First-principles data

Q: What does r²SCAN give for the (110) surface plane of monoclinic Ru2Pt (C2/m) (10.4 Å slab)?
A: The work function Φ is 4.62 eV.

Task: estimate the vdW-DF-C09 result for the (100) surface plane of tetragonal WRuN (P4/nmm) (7.1 Å slab).
Answer: work function Φ 4.50 eV

Q: What does PBE give for Se_Sb[0] (site 1 of 3) in a sheet of ScSb3Se2Te4 (supercell of 20 atoms) (remark: doubtful)?
A: The work function Φ is 4.93 eV.

Q: What does r²SCAN give for the (100) surface plane of orthorhombic TaNiSi2 (Pmn21) (8.2 Å slab)?
A: The work function Φ is 4.43 eV.

Task: estimate the PBE result for the (001) surface plane of orthorhombic PdSn4 (Ccce) (9.8 Å slab).
Answer: work function Φ 4.28 eV

Q: What does r²SCAN give for the (11-20) surface plane of rhombohedral ordered In0.5Ga0.5P (R-3m) (3.7 Å slab)?
A: The work function Φ is 4.77 eV.

Task: estimate the PBEsol result for the (010) surface of ZrTiNbN3 (Imm2) (4.4 Å film).
Answer: work function Φ 2.77 eV

Task: estimate the PBEsol result for the (100) surface plane of orthorhombic CoNi2Si6 (Immm) (7.6 Å slab).
Answer: work function Φ 4.97 eV

Q: What does revPBE give for the (0001) surface of alpha-Zr (P63/mmc) (7.8 Å film)?
A: The work function Φ is 4.06 eV.
In the lab, Zr (P63/mmc) shows a work function of 4.05 eV (thermionic).

Task: estimate the r²SCAN result for Bi substituting for Nb in a sheet of NbSe2 (25% Bi).
Answer: work function Φ 5.74 eV

Q: What does PBE+D3(BJ) give for a 2D slab of tetragonal V2CO2 (I-4m2) (1 layer thick)?
A: The work function Φ is 5.33 eV.

Q: What does r²SCAN give for the (100) surface plane of monoclinic ordered Zr0.5Ti0.5Si (P21/m) (15.4 Å slab)?
A: The work function Φ is 3.48 eV.

Task: estimate the r²SCAN result for Te_In[0] in a sheet of GeIn2Te4 (supercell of 28 atoms) (remark: doubtful).
Answer: work function Φ 4.80 eV

Task: estimate the PBE result for the (001) surface plane of tetragonal LuNi4P2 (P42/mnm) (7.1 Å slab).
Answer: work function Φ 4.29 eV

Task: estimate the PBE result for a (110)-oriented film of VCoSi (~12 Å thick, indexed on the ordered crystal's axes).
Answer: work function Φ 4.41 eV

Q: What does LDA give for the (110) surface plane of tetragonal Zr2CN (P4/mmm) (13.8 Å slab)?
A: The work function Φ is 3.33 eV.

Q: What does PBE give for In_Ti in a sheet of titanium disulphide (sublattice concentration 1/12)?
A: The work function Φ is 6.11 eV.

Task: estimate the LDA result for the (010) surface plane of orthorhombic PtNiSi2 (Pmc21) (17.2 Å slab).
Answer: work function Φ 4.97 eV

Q: What does AM05 give for Se_Cl in a sheet of yttrium monochloride (sublattice concentration 1/18) (remark: doubtful)?
A: The work function Φ is 4.47 eV.

Task: estimate the PBE result for the (100) surface plane of orthorhombic PtPdSi2 (Pmn21) (5.3 Å slab).
Answer: work function Φ 4.73 eV

Q: What does AM05 give for the (100) surface of ZrCuSi2 (P4/nmm) (3.7 Å film)?
A: The work function Φ is 4.38 eV.

Q: What does PBEsol give for the (101) surface plane of L10 NiFe (12.3 Å slab)?
A: The work function Φ is 4.82 eV.

Q: What does PBE give for the (100) surface plane of tetragonal rutile vanadium(IV) oxide (9.1 Å slab)?
A: The work function Φ is 5.71 eV.
Experimentally, VO2 (P21/c) has a work function of 4.81 eV.

Q: What does PBE give for the (0001) surface plane of t-tellurium (11.9 Å slab)?
A: The work function Φ is 5.37 eV.
Measurements on Te (A8, P3121) find a work function of 4.76 eV (photoelectric).

Task: estimate the PBE result for the (001) surface plane of lautite (CuAsS) (5.5 Å slab).
Answer: work function Φ 4.69 eV

Task: estimate the PBE+D3(BJ) result for a 2D slab of tetragonal ordered CuS0.5Te0.5 (P4mm) (4 ML) (remark: doubtful).
Answer: work function Φ 4.83 eV

Task: estimate the r²SCAN result for the (100) surface of CoCu2 (C2/m) (18.4 Å film).
Answer: work function Φ 4.88 eV

Q: What does PBEsol give for a 2D slab of CdI2-type platinum(IV) selenide (3 ML)?
A: The work function Φ is 4.78 eV.

Q: What does revPBE give for a (110)-oriented film of PdZnAl (~8 Å thick)?
A: The work function Φ is 3.93 eV.

Task: estimate the PBEsol result for the (101) surface plane of tetragonal tungsten silicide (I4/mmm) (8.9 Å slab).
Answer: work function Φ 5.07 eV
When WSi2 (I4/mmm) is measured, the work function is 4.7 eV (300 K).

Q: What does PBEsol give for the (010) surface plane of orthorhombic CoNiGeSi (Pmn21) (5.3 Å slab)?
A: The work function Φ is 4.76 eV.

Q: What does PBEsol give for the (10-10) surface plane of hexagonal HfRe2 (P63/mmc) (4.5 Å slab)?
A: The work function Φ is 4.20 eV.